Computed values

At the PBEsol+DMFT level, fcc Rh shows a largest lasting magnetic moment of any d shell in the paramagnetic regime of 0.143 μ_B and a max. d-shell μ_inst of 1.325 μ_B.
According to PBEsol+DMFT, the neutral molybdenum vacancy (site 2 of 2) in monoclinic VMo2NbS8 [Cm, No. 8] (24-atom cell) has a largest lasting magnetic moment of any d shell in the paramagnetic regime of 0.312 μ_B and a max. d-shell μ_inst of 1.811 μ_B.
At the PBEsol+DMFT level, a neutral Sn-on-Fe antisite in FeCoSn4 [I422] (24-atom cell) shows a largest lasting magnetic moment of any d shell in the paramagnetic regime of 1.147 μ_B and a max. d-shell μ_inst of 2.029 μ_B.
At the PBEsol+DMFT level, antimony substituting for niobium (5-fold site) in orthorhombic BaNb4O6 [Cmmm, No. 65] (1 in 12) shows a largest lasting magnetic moment of any d shell in the paramagnetic regime of 0.149 μ_B and a max. d-shell μ_inst of 1.564 μ_B.
At the PBEsol+DMFT level, a (111) slab of Ti6In2N (about 10 Å thick (on the ordered crystal's own axes)) shows a largest lasting magnetic moment of any d shell in the paramagnetic regime of 0.372 μ_B, a max. d-shell μ_inst of 1.655 μ_B and a QP mass enhancement of 1.349.
According to PBEsol+DMFT, cubic CuS [F-43m, No. 216] has a largest lasting magnetic moment of any d shell in the paramagnetic regime of 0.030 μ_B, a max. d-shell μ_inst of 0.557 μ_B and a QP mass enhancement of 1.040.
According to PBEsol+DMFT, strontium substituting for barium in orthorhombic BaPdNiO4 [Imma, No. 74] (1 in 4) has a largest lasting magnetic moment of any d shell in the paramagnetic regime of 1.872 μ_B and a max. d-shell μ_inst of 1.913 μ_B.
According to PBEsol+DMFT, the (001) face of MnP-type FeAs (8.9 Å film) (remark: not the ground state) has a largest lasting magnetic moment of any d shell in the paramagnetic regime of 1.605 μ_B, a max. d-shell μ_inst of 2.188 μ_B and a QP mass enhancement of 2.694.